Formula; Case; Theory; Remark; Bader charge of O (ground state) [e]; Bader charge of O (with the core hole, counting its charge) [e]
bare, unpassivated (001) surface of the monoclinic polymorph of HfO₂; "surface O atom (bonded to H and 2 Hf; level with the adsorbate-free surface's top heavy atom) beside reacted hexafluoroacetylacetone (enol) (split into C5HF6O2 (on Hf and O) and H (on O)), at a coverage of 0.95/nm²"; r²SCAN on r²SCAN+rVV10 geometries; "the surface is metastable, as it has a lower form; other products may be lower"; -1.33; -0.81